{"formula": "TaRh3/InGaAs2(110) contact", "xc": "r²SCAN with HSE06 band edges", "remark": "this method failed its lab check", "electron barrier [eV]": 0.01, "hole barrier [eV]": 0.51}
{"formula": "La2Zr2O7(110) [Fd-3m]/Mo(110) [Im-3m] junction", "xc": "r²SCAN+rVV10", "remark": "an idealized interface; this method failed its lab check", "inverse interface capacitance with relaxed ions [m²/F]": 1.1, "added equivalent oxide thickness with relaxed ions [Å]": 0.4}